r2SCAN with half a core hole predicts that an O atom (neighbours Ga at 1.82 Å (which has 4 O), Zn at 1.94 Å (4 O), Zn at 2.08 Å (5 O)) in amorphous mixed oxide of indium, gallium and zinc in the atomic proportions 1:1:4 (defect-free, quenched sample 1, 1 eV broadening, energy scale calibrated to ZnO's measured peak) (remark: such values missed their lab check; a learned potential made the glass) has an O K-edge absorption onset at a cross section of 0.25 Mb of 531.92 eV, an O K-edge XAS centroid (528–548 eV) of 538.87 eV, an energy of the 1st of 2 peaks in the oxygen K-edge X-ray absorption spectrum of 536.3 eV and an O K-edge XAS peak position (peak 2 of 2) of 542.4 eV. rev-vdW-DF2 gives dmpd adsorbed on Ru(0001) (dmpd: 2,4-dimethylpentadienyl) a d_min(C–Ru), adsorbate C to surface Ru of 2.13 angstrom, a d_min(H–Ru), adsorbate H to surface Ru of 2.01 angstrom, a C–H bond distance in the adsorbate of 1.14 angstrom and a maximum C-C bond length within the adsorbate of 1.51 angstrom. r2SCAN meta-GGA predicts that interstitial Al in a-Si:H with 10 at.% H (charge +1, mean over cells) (remark: a learned potential made the glass) has a M_tot (initial state of migration) of 0 μ_B, a first-neighbor distance of Al at the starting point of the migration path of 2.22 angstrom and a strain energy of the amorphous host at the initial state of the hop of 0.91 eV. transition-state theory on r2SCAN+rVV10 gives the reaction [C4H3S]* + MoO2Cl2 → Cl* + [C4H3S]MoO2Cl* at a full inhibitor layer of thiophene (bound by thiophene → C4H3S* + ½ H2; 3.9 per nm²) on bare TiN(100) slab (1.78 nm² cell, gas at 10 Pa) (remark: not checked against measurements; its electronic state is in doubt; other bonds change too; the product can fall back, so it assumes a further step that takes 1 s; with estimated vibrations) a log10(net TOF / s⁻¹) at 250 °C, without competing reactions of 4.2, a log10(net TOF / s⁻¹) at 400 °C, without competing reactions of 2.8 and a log10(net TOF / s⁻¹) at 550 °C, without competing reactions of -0.2. PBEsol + transition-state theory with r2SCAN vibrations predicts that an aluminum self-interstitial in Al3 Ni1 (Pnma) (remark: the same calculation in r2SCAN missed its lab check on diffusion in compounds; its lowest form is Al on Ni's site plus Ni interstitial) has a base-10 logarithm of the c-axis defect diffusivity in cm²/s at 300 °C of -7.1. r2SCAN meta-GGA predicts that NiSi (nickel monosilicide) (Pnma) (MnP-type structure, axes b < a < c, in biaxial tension in (010), equal strains in the plane, free along its normal) has a change in volume when biaxially strained by 4% of 1.1 %, a change in volume when biaxially strained by 6% of 1.4 %, a change in volume when biaxially strained by 8% of 1.5 %, a change in volume when biaxially strained by 10% of 2.4 %, a change in volume when biaxially strained by 12% of 3.8 % and a change in volume when biaxially strained by 14% of 5.4 %. r2SCAN + SOC + Boltzmann transport with a constant relaxation time gives Nb5 O1 Pt3 (P6_3/mcm) (r2SCAN structure) (remark: the same calculation in r2SCAN missed its lab check on Hall coefficients for a constant mean free path; the mean Hall coefficient's sign depends on the scattering that is assumed; may not be converged; so anisotropic that a polycrystal's value can lie far from the mean) a 295 K ordinary Hall coeff. (low field, B along a, − for electrons, + for holes) of -1.12 ×10⁻¹⁰ m³/C, a low-field ordinary R_H (295 K, H ∥ c) of -4.10 ×10⁻¹⁰ m³/C and an orientationally averaged weak-field ordinary Hall coefficient at 295 K of -2.11 ×10⁻¹⁰ m³/C. CCSD(T)//ωB97X-D3(BJ) gives the gas-phase ion-pair formation e⁻ + MeSO3H → CH3SO2⁺ + OH⁻ + e⁻ (parent molecule: methanesulfonic acid) (remark: not checked against measurements) an E_th (thermochemical, 0 K) of 10.73 eV. transition-state theory on r2SCAN+rVV10 (no better than guessing on published processes) gives the initial uptake of tricarbonyl(trimethylenemethane)ruthenium after the inhibitor aniline (100 Pa; a layer with a one-molecule gap in each cell wherever it stays) on bare Ru(0001) versus amorphous SiO2 with 4.1 Si-CH3 per nm² (precursor at 10 Pa) (remark: this method missed its lab check on sticking probabilities; first steps on ideal surfaces, not a film's selectivity; one patch of a glass that a learned potential made; the slab may have a lower form; this approach missed its lab check on selectivity; uptake on Ru(0001) may be too high; uptake on methylated SiO2 is rough) a log10 of the uptake rate on Ru(0001) over that on methylated SiO2 (150 °C) of 19.5, a log10 of the uptake rate on Ru(0001) over that on methylated SiO2 (250 °C) of 16.2 and a log10 of the uptake rate on Ru(0001) over that on methylated SiO2 (350 °C) of 13.9. optB88-vdW//rev-vdW-DF2 predicts that the reaction step from MoO2Br2* and BH2* to MoO2Br* and BH2Br* on the Mo(111) facet (remark: the same calculation in rev-vdW-DF2 missed its lab check; only an estimate, as no saddle converged; a reactant or product has no intact minimum) has an activation energy relative to the separately adsorbed reactants of 1.57 eV. r2SCAN meta-GGA predicts that an O atom (bonded to 2 In and 2 Ga at 1.89 to 2.25 Å) in a-InGaZnO4 (cooling rate 270 K/ps) (defect-free, quenched sample 2) (remark: such values missed their lab check; a learned potential made the glass) has a C_Q (e²qQ/h) of ¹⁷O of 2.84 MHz and a η (EFG) of 0.24. LAK on r2SCAN geometries predicts that Si3Ge in the P-4m2 structure with 2.08% substitution of Si by Ga (7.5×10²⁰ cm⁻³) (ordered alloy, periodic array of neutral dopants, site beside 2 Si and 2 Ge, at the undoped r2SCAN lattice, site symmetry mm2, no spin-orbit coupling) (remark: not checked against measurements; another form is close in energy, and other methods may prefer it) has a VBM shift upon doping, with host-core alignment of 0.123 eV, a retained spectral weight at the valence band maximum (VBM) of 96 %, a Ga contribution to the valence band maximum of 4.0 %, a doping-induced conduction band edge shift (aligned at the host cores) of 0.060 eV, a spectral weight P_Km(k) of the conduction band edge state of 98 % and a Ga character at the bottom of the conduction band of 1.0 %. dielectric-dependent range-separated hybrid r2SCAN gives Ta_Mo with an adjacent Se vacancy in freestanding single-layer 2H-MoSe2 (remark: such values missed their lab check) a transition level ε(0/-) measured from the VBM of 0.85 eV, a transition level ε(0/-) measured down from the CBM of 1.58 eV and an ε(0/-1) − E_vac of -5.13 eV. r2SCAN on HSE06 geometries predicts that a zirconium self-interstitial in monoclinic zirconia (P2_1/c) (charge +3, spin 1/2, about C1 symmetry, nucleus: Zr with 7 O at 2.03 to 2.38 Å and 1 Zr at 2.57 Å, part of the defect and with the most spin) (remark: hardly checked against measurements for such a metal; much of the isotropic part may be the PAW potential's error; the isotropic part is numerically unsure by about 3 MHz; the orbital term is left out, and may be large; the isotropic part lacks core polarization; in a test radical the isotropic part was over 25% off the all-electron value) has an a_iso(⁹¹Zr) of 21.7 MHz. r2SCAN+rVV10 predicts that Hf-doped wurtzite ZnO with Hf on 4.17% of cation sites and charge-compensating vacancies on 4.17% of cation sites (stress-free, one quasi-random Zn44Hf2O48 cell) (remark: not checked against measurements) has an open-circuit longitudinal sound velocity along the c axis of 5.54 km/s. LC-ωPBE-D3(BJ)/SMD//B3LYP-D4 gives the reaction Si(OH)3-OZr(OH)3 + HF2⁻ (aqueous Si–O cleavage, Zr silicate cluster model) (3 further explicit waters, etchant at 1 mol/L, associative path) (remark: this method missed its lab check; the change with temperature is unreliable; the metal has fewer neighbors than in many solids, so may react far more easily than its film; the metal may hold too few waters; forms with a further bridge, which can be much lower, were left out) a base-10 logarithm of the per-bond Eyring rate in s⁻¹ at 80 °C and an etchant concentration of 1 mol L⁻¹ of 5.3.